Calculated properties

r²SCAN gives CaSnIrO<sub>6</sub> (P-31c, #163) (at 300 K) a median free path ℓ of the phonons that carry heat of 34 nm, a median heat-carrier speed of 2.5 km s⁻¹ and a median lifetime of heat-carrying phonons of 13 ps.
r²SCAN+U predicts that SrFe<sub>3</sub>(PO<sub>4</sub>)<sub>3</sub> (Imma, #74) has a net spin moment of 0.00 μB per atom.
r²SCAN predicts that Ag2PbGeS4 (Ama2) has an elastic stiffness constant C<sub>44</sub> of 18.5 GPa, an elastic stiffness constant C<sub>55</sub> of 11.9 GPa and an elastic stiffness constant C<sub>66</sub> of 5.5 GPa.
r²SCAN+rVV10 gives Zn<sub>3</sub>In<sub>2</sub>S<sub>6</sub> (P3m1, #156) an E_above_hull of 78 meV/atom, an atomisation energy per atom of 3.43 eV atom⁻¹ and a crystallographic density D<sub>x</sub> of 4.38 g/cm^3. Experiment gives Zn3In2S6 (hexagonal) a density of 4.31 g/cm³ (calculated from lattice parameters).
r²SCAN+rVV10 predicts that Sr<sub>3</sub>TeS<sub>2</sub> (P-3m1, #164) has a specific heat at constant volume at 298 K of 0.316 kJ/(kg K).
r²SCAN predicts that Gd<sub>3</sub>NbO<sub>7</sub> (P-1, #2) (at 300 K) has a κ<sub>L</sub> along a in a single 100 nm grain of 1.8 W m-1 K-1, a b-axis lattice thermal conductivity of a single 100 nm grain of 1.9 W m-1 K-1 and a lattice contribution to the thermal conductivity along c within one grain of size 100 nm of 2.2 W m-1 K-1.
r²SCAN+rVV10 gives CsPr<sub>2</sub>Ag<sub>3</sub>Te<sub>5</sub> (Cmcm, #63) (at 300 K) a median free path ℓ of the phonons that carry heat of 27 nm, a median heat-carrier speed of 1.4 km s⁻¹ and a median lifetime of heat-carrying phonons of 15 ps.
r²SCAN gives Mg2CoCr3S8 (R-3m) (at 300 K) a κ<sub>L</sub> along a in a single 100 nm grain of 8.8 W m-1 K-1, a b-axis lattice thermal conductivity of a single 100 nm grain of 8.8 W m-1 K-1 and a lattice contribution to the thermal conductivity along c within one grain of size 100 nm of 9.2 W m-1 K-1.
r²SCAN + spin-orbit coupling predicts that ordered AlAs<sub>0.5</sub>P<sub>0.5</sub> (I-42d, #122) has a S<sub>undoped</sub>(900 K) with DOS scattering of -776 μV K⁻¹.
r²SCAN predicts that CuScS<sub>2</sub> (P3m1, #156) (at 300 K) has a lattice thermal conductivity κ<sub>L</sub> of 4.4 W m-1 K-1, an isotopically pure κ<sub>ph</sub> of 4.4 W m-1 K-1, a κ<sub>lat</sub> (grain size 100 nm) of 2.6 W m-1 K-1, a phononic thermal diffusivity of 2.1 mm²/s, an isochoric heat capacity per unit volume of 2.08 MJ/(m³ K) and an anharmonic phonon linewidth as a percentage of phonon frequency (weighted by heat capacity) of 3.3.
r²SCAN+rVV10 predicts that RbTaCl<sub>6</sub> (C2/c, #15) (at 300 K) has a force from third-order IFCs as % of that from second-order IFCs at classical thermal displacements of 19, a four-phonon percentage of the total scattering rate of heat-carrying phonons of 19 and a 100 × κ<sub>C</sub>/(κ<sub>P</sub> + κ<sub>C</sub>) of 30.
r²SCAN gives SrZn<sub>5</sub> (P6/mmm, #191) a root-mean-square displacement of Sr along one axis at 0 K of 0.043 Å and a root-mean-square displacement of Zn along one axis at 0 K of 0.049 Å.